DFT results

magnesium nickel oxide (Mg2NiO3) [No. 164], (11-20) slab, film 8.9 angstroms in thickness / HSE / E_vac − E_CBM 2.42 eV
Ba4Sn2Bi5 [P2/m] / DFT-LDA / electronic DOS in a window of about ±0.4 eV centered on the Fermi energy 0.462 states/eV per atom
titanium chromium arsenide (TiCrAs) [No. 189], (10-10) slab, film 17.0 angstroms in thickness / r²SCAN (remark: doubtful) / work function φ 4.06 eV
Mg-Au-In compound MgAu6In [No. 187], neutral interstitial O (O_i), relative to the pure elements, supercell of 24 atoms / r²SCAN (remark: doubtful) / formation enthalpy -0.59 eV
Ta4Nb2MoWCo4 [Amm2] / AM05 / electronic DOS in a window of about ±0.4 eV centered on the Fermi energy 0.949 states/eV per atom
Ti-Au compound TiAu2 [No. 139], Sc dopant on a Ti site (ScTi), site fraction 1/9 / GGA-PBEsol / electronic DOS in a window of about ±0.4 eV centered on the Fermi energy 0.629 states/eV per atom / spin polarization near E_F 17.24 % / total spin magnetic moment of the cell 1.999 μB / maximum site-projected spin moment 0.214 μB
NaSrAs [F-43m], (110) surface, 15.1 Å film / revTPSS / calculated E_g^dir 1.246 eV
zirconium tantalum aluminum carbide (ZrTaAlC) [No. 186], O dopant on a C site (OC), x_O = 5.56% / HSE12s / electronic DOS in a window of about ±0.4 eV centered on the Fermi energy 0.274 states/eV per atom